Calculated properties

rev-vdW-DF2 gives the elementary step NH* → H* + N* on NH/Rh(211) (9.4 NH nm⁻² preadsorbed) (simulation cell of 1.07 nm² in the surface plane) a N-H separation at the saddle point for the dissociating bond of 1.43 Å, a modulus of the imaginary harmonic frequency of the transition structure on a rigid slab of 927 1/cm, a net Bader charge of the adsorbate at the transition state of -0.59 e and a ΔZPE‡ (forward) of -0.16 eV.
RPBE ΔSCF on r2SCAN+rVV10 geometries gives a surface Ti atom (bonded to H and 8 Si, and to Si of the adsorbate; level with the adsorbate-free surface's top heavy atom; one of 2 alike) beside intact adsorbed SiH3 on bare C54-TiSi2(001) (coverage 0.64 per nm²) (remark: its lab check passed, but had no case like this; the thin slab distorts; the surface is metastable, as it has a lower form; its calibration, in a metal, may not carry over) an EB(Ti 2p3/2) (EF = 0, calibrated to one experimental line) of 453.91 eV.
RPBE + harmonic transition-state theory on rescaled rev-vdW-DF2 geometries and vibrations gives inward migration of H at the Si-terminated h-MoSi2(10-11) surface (H coverage 9.8 nm⁻² (7 atoms/cell), the most weakly held adatom going from its lowest-energy surface site to its lowest-energy site at depth ≤2.15 Å, the rest remaining adsorbed, no tunneling) (remark: not checked against measurements) a log₁₀ rate constant (s⁻¹) at 200 °C of -1.0, a log₁₀ rate constant (s⁻¹) at 300 °C of 1.5 and a log₁₀ rate constant (s⁻¹) at 400 °C of 3.2.
PBEsol on r2SCAN geometries gives an extra Li atom in amorphous HfSiO4 (charge +1, mean over cells) (remark: not checked against measurements; a learned potential made the glass) a migration energy barrier to a distance of 10 Å, referenced to the lowest site of 0.91 eV.
rev-vdW-DF2 predicts that SiH3CH3/Mo3Si(110) (Si termination, CH3 precoverage 7.4 nm⁻²) (simulation cell of 1.35 nm² in the surface plane) (remark: this method missed its lab check on clean surfaces; the layer rearranges into a higher form than its reference, and a lower one may exist; the layer has a lower arrangement that the search missed) has a surface binding energy of the adsorbate, Eb (negative if bound) of -0.31 eV and a shift in adsorption energy vs. the clean surface (positive if weaker) of 1.12 eV.
PBEsol on HSE06 geometries predicts that the (Ge_Ga–Fe_Ga) defect complex in wurtzite GaN [P63mc, No. 186] (charge +1, spin 5/2, about Cs symmetry, nucleus: Ga with 4 N at 1.94 to 1.95 Å, 3.18 Å from the atom with the most spin, mean of 2 alike) has a spin density integrated over the atom's Voronoi cell of 0.014 electrons.
RPBE//rev-vdW-DF2 predicts that the reaction CH3OH* → CH3* + OH* on Mo(110) precovered with 10.7 O per nm² (1.12 nm² cell) (remark: not checked against measurements; the layer has a lower arrangement that the search missed) has a reaction energy at infinite separation of the adsorbed species of -1.00 eV.
r2SCAN+rVV10 gives the reaction SiH2(g) → SiH2* (addition to dangling bonds; the Si atom bridges the two sites) at the two atoms of one dimer (bare Si and bare Si) on otherwise H-covered 3C-SiC(001)-2×1 (1.52 nm² slab cell) (remark: a structure isn't fully relaxed; other bonds change too; the product isn't quite the equation's) a ZPE(product) − ZPE(separated reactants) of 0.17 eV.
r²SCAN predicts that Pd migration by the vacancy mechanism in Mo2C [Pbcn] (on Mo's site, paired with a vacancy of Mo, axes a < c < b, rich limits set by the pure elements or spontaneous vacancies, ignoring other compounds) (remark: this method missed its lab check; diffusion in real samples may be far faster) has a diffusion activation energy at the equilibrium vacancy concentration under Mo-rich conditions of 4.91 eV and a diffusion activation energy at the equilibrium vacancy concentration under C-rich conditions of 4.65 eV.
PBEsol on HSE06 geometries gives the (Zn_Al–Hf_Al) defect complex in w-AlN (charge -1, spin 1/2, about Cs symmetry, nucleus: Hf with 5 N at 2.04 to 2.90 Å, part of the defect and with the most spin) (remark: hardly checked against measurements for such a metal; the orbital term is left out, and may be large; the isotropic part lacks core polarization) a Hf-177 isotropic HFCC of 94.3 MHz and an axial part (A∥ − A_iso)/2 of the ¹⁷⁷Hf hyperfine tensor of 19.2 MHz.
transition-state theory on rev-vdW-DF2//r2SCAN+rVV10 predicts that the etch step (*N)2SiF2 + HF(g) + H2O(g) → (*N)SiF3 + *NH + H2O(g) (HF breaking the Si-N back bond, with H2O as the proton's relay; once the site has reacted with 1 HF; the site also has a dative bond to *NH2) on (0001) surface of β-Si3N4 with 6.0 NH2 nm⁻² and 6.0 NH nm⁻² (lateral cell area of 1.50 nm²) (remark: r2SCAN+rVV10 missed its lab check on barriers; a higher saddle may lie on the way; a lower path may exist) has a log10(k/s⁻¹) from the adsorbed state at 25 °C of -10.0, a log10(k/s⁻¹) from the adsorbed state at 250 °C of -0.2 and a log10(k/s⁻¹) from the adsorbed state at 600 °C of 5.1.
ωB97X-D3(BJ) predicts that gaseous Sn(CH3O)2 has a dipole moment of 1.87 D.